DFT results

Compound & Space group & System & Functional & Remark & Net spin on the atom (in its Voronoi cell) [electrons] \\
\hline
HfO2 & Pca21 & Sc on Hf's site, charge +1, spin 1, about C1 symmetry, nucleus: Sc with 7 O at 2.08 to 2.28 Å, part of the defect, 2.15 Å from the atom with the most spin & r2SCAN on HSE06 geometries & a lower, rearranged state exists; the electron may be partly the host's own & -0.020 \\
4H-SiC & P6$_{3}$mc & carbon–fluorine complex (C$_\text{Si}$–F$_\text{C}$), 4H polytype, charge 0, spin 1/2, on the hexagonal site of Si and the quasi-cubic site of C, about Cs symmetry, nucleus: Si with 4 C at 1.87 to 2.00 Å, 3.22 Å from the atom with the most spin & PBEsol on HSE06 geometries & - & 0.040 \\
Si & - & boron–tellurium complex (B$_\text{Si}$–Te$_\text{Si}$), charge 0, spin 1/2, about Cs symmetry, nucleus: Si with 4 Si at 2.36 Å, 5.8 Å from the atom with the most spin, mean of 2 alike & DD-PBE0 on HSE06 geometries & the cell is far too small for this state; sensitive to the k-mesh & 0.006 \\
β-Si$_{3}$N$_{4}$ & - & magnesium–titanium complex (Mg$_\text{Si}$–Ti$_\text{Si}$), charge -1, spin 1/2, about C1 symmetry, nucleus: Ti with 4 N at 1.77 to 1.91 Å, part of the defect, 4.59 Å from the atom with the most spin & r2SCAN on HSE06 geometries & - & -0.001 \\
ordered Hf$_{0.5}$Zr$_{0.5}$O$_{2}$ & Pc & carbon–yttrium complex (C$_\text{O}$–Y$_\text{Zr}$), polar orthorhombic phase, Hf and Zr in alternate (001) planes, charge +2, spin 1/2, on the O site with 2 Hf and 2 Zr at a mean 2.19 Å, about C1 symmetry, nucleus: Y with 7 O at 2.11 to 2.82 Å, part of the defect, 3.3 Å from the atom with the most spin & PBEsol on HSE06 geometries & - & -0.001 \\